DFT results

Y3BiO6 (P-1) by r2SCAN => shear modulus 32 GPa, Young's modulus 83 GPa
Fe₂PtSi (F-43m), (111) surface by r2SCAN => surface energy 1.78 J/m2